compound, case, theory, remark, Ru 3d5/2 chemical shift referenced to the substrate's own Ru 3d5/2 line [eV]
clean RuAl(110) slab, "surface Ru atom (bonded to 6 Al and 4 Ru, and to C of the adsorbate; 0.2 Å above the adsorbate-free surface's top heavy atom) beside reacted CF3 (split into CF (on Ru) and 2 × F (on Al and Ru)), coverage = 1.00/nm2", PBEsol ΔSCF on r2SCAN+rVV10 geometries, "its lab check passed, but had no case like this; other products may be lower", 1.12